Calculations on the (001) surface plane of orthorhombic Ti2MoGe2Si4 [#21] (film thickness 6.5 Å) with DFT-HSE06 (remark: doubtful: it includes the strain energy of another functional's geometry) yield a γ_surf of 2.25 J/m^2.

Calculations on the (11-20) surface of TaNbW4 [P-3m1] (4.5 Å film) with DFT-r2SCAN yield a DOS within ~0.2 eV of EF of 1.036 states/eV per atom.

Calculations on orthorhombic MoWPt4 [#59] with PET-OMat-S (machine-learned potential) yield a volume per atom of 15.4 Å^3/atom.

Calculations on Vac_In^{0} (site 2 of 6) in monoclinic In3AlAs4 [#8] (48-atom simulation cell) with DFT-HSE06 yield a calculated electronic gap between occupied and empty levels of 0.000 eV and a highest spin magnetic moment among all atomic sites of 0.120 μ_B.